When V(La)^{0} (7-fold site) in Sn3InLa3 (#2) (28-atom cell) is calculated with r2SCAN meta-GGA, the density of states within about 0.4 eV of the Fermi energy is 0.617 states/eV per atom. When Ag2IrF6 (P-31m) is calculated with r2SCAN meta-GGA, the density of states within about 0.4 eV of the Fermi energy is 0.487 states/eV per atom, the DOS spin polarization near E_F is -73.00 % and the largest single-site spin moment (m_max) is 0.531 μB. We ran DFT (PBEsol) on Sn3Cd5Se8 (#166) and found that its density of states within about 0.4 eV of the Fermi energy is 0.155 states/eV per atom. We ran r2SCAN+SOC on a neutral W vacancy in WRh6Sn (P4/mmm) (32-atom cell) and found that its density of states within about 0.4 eV of the Fermi energy is 0.825 states/eV per atom. When C(N) (site 4 of 4) in RuMo7N8 (#156) (1 in 16) is calculated with OFR2, the density of states within about 0.4 eV of the Fermi energy is 0.398 states/eV per atom. We ran r2SCAN meta-GGA on Ga5As3Te3 (#25) and found that its density of states within about 0.4 eV of the Fermi energy is 0.040 states/eV per atom. When Nb2PdSe6 (#12) is calculated with rVV10, the density of states within about 0.4 eV of the Fermi energy is 0.249 states/eV per atom. We ran r2SCAN+SOC on Sc(In) in antiperovskite InNi3N (1 in 8) and found that its density of states within about 0.4 eV of the Fermi energy is 0.417 states/eV per atom. When PtNiAl3 (P3m1) is calculated with r2SCAN meta-GGA, the density of states within about 0.4 eV of the Fermi energy is 0.214 states/eV per atom. We ran DFT-LDA on Ni(Cu)^{0} in Al2CuNi3 (#123) (24-atom cell) (remark: doubtful: the average over energy may be far from the value at the Fermi level itself, and can even change the other way) and found that its density of states within about 0.4 eV of the Fermi energy is 0.572 states/eV per atom. When a neutral C interstitial in Ca2La2Ru (P4/mmm) (30-atom cell) is calculated with SOGGA, the density of states within about 0.4 eV of the Fermi energy is 0.909 states/eV per atom. We ran DFT (PBEsol) on Cd(Ir) in IrO2 (#136) (1 in 8) and found that its density of states within about 0.4 eV of the Fermi energy is 0.523 states/eV per atom. When Pt(Ga)^{0} in GaPtV (#63) (24-atom cell) is calculated with HSE06 hybrid DFT, the density of states within about 0.4 eV of the Fermi energy is 0.292 states/eV per atom, the net spin magnetisation per cell is 0.000 μB and the largest single-site spin moment (m_max) is 2.148 μB. We ran LAK on TiMoN (P4/nmm) and found that its density of states within about 0.4 eV of the Fermi energy is 0.517 states/eV per atom. We ran r2SCAN+SOC on P(N) in Z phase (CrNbN) (1 in 8) and found that its density of states within about 0.4 eV of the Fermi energy is 0.380 states/eV per atom. When Ta4HfSi3 (#140) is calculated with OFR2, the density of states within about 0.4 eV of the Fermi energy is 0.581 states/eV per atom. When a neutral B-on-Be antisite (11-fold site) in Be4B (P4/nmm) (40-atom cell) is calculated with HSE12s, the density of states within about 0.4 eV of the Fermi energy is 0.084 states/eV per atom. When Ag3Au7 (#2) is calculated with HISS, the density of states within about 0.4 eV of the Fermi energy is 0.205 states/eV per atom. We ran r2SCAN+D4 on a neutral Cs interstitial in CsRbHgF6 (P3m1) (27-atom cell) and found that its density of states within about 0.4 eV of the Fermi energy is 0.564 states/eV per atom. When InSc (#123) is calculated with HSE06 hybrid DFT, the density of states within about 0.4 eV of the Fermi energy is 0.623 states/eV per atom. We ran r2SCAN meta-GGA on In10Al2Fe9 (#5) and found that its density of states within about 0.4 eV of the Fermi energy is 0.416 states/eV per atom, its DOS spin polarization near E_F is -28.51 %, its largest single-site spin moment (m_max) is 2.839 μB and its ΔH_mix relative to Fe3Al4 (C2/m) and Fe3In4 (C2/m) is 24.16 meV atom⁻¹. When GaMoTa2 (#123) is calculated with HSE06 hybrid DFT, the density of states within about 0.4 eV of the Fermi energy is 0.420 states/eV per atom. We ran DFT-LDA on Ni4Ti7La (#44) (far pair) and found that its density of states within about 0.4 eV of the Fermi energy is 1.503 states/eV per atom. We ran HSE06 hybrid DFT on PbSnIn2Au8Sb4 (#65) and found that its density of states within about 0.4 eV of the Fermi energy is 0.377 states/eV per atom and its ΔH_mix relative to Au4InSnSb2 (I4/mmm) and Au4InPbSb2 (I4/mmm) is -1.818 meV atom⁻¹.